OH-terminated amorphous SiO2 (4.1 OH nm⁻²), band of the Si-O stretch of O bonded to Hf and Si (mixed with the bend of OH bonded to Si; motion of the slab's own bonds; the lower in wavenumber of 2 such; 2 modes per cell) at the reacting site after the step O-H* + O-Hf(NEtMe)3* → (O)2Hf(NEtMe)2* + HNEtMe (earlier: Hf(NEtMe)4 binds at O-H and loses NEtMe as HNEtMe), 1.5 nm² cell by r2SCAN+rVV10 (remark: such values missed their lab check in r2SCAN+rVV10; one small patch, and a learned potential made the glass; the product may have lower forms) → harmonic vibrational frequency of the band's lowest mode 960 cm-1, harmonic frequency ω of the band's highest-frequency mode 974 cm-1